First-principles data

Crystal  Method  Result
bilayer with MoSeS on top of Mo0.5W0.5S2  r2SCAN+rVV10 with HSE06 band edges  conduction-band edge of MoSeS above that of Mo0.5W0.5S2 -0.345 eV
MoSeS on SnSe2  r2SCAN+rVV10 with HSE06 band edges  conduction-band edge of MoSeS above that of SnSe2 0.713 eV
bilayer with Mo0.75W0.25S2 on top of SnSe2  r2SCAN+rVV10 with HSE06 band edges  conduction-band edge of Mo0.75W0.25S2 above that of SnSe2 0.963 eV
ZrSe3 on ZrSe2  r2SCAN+rVV10 with HSE06 band edges  conduction-band edge of ZrSe3 above that of ZrSe2 0.323 eV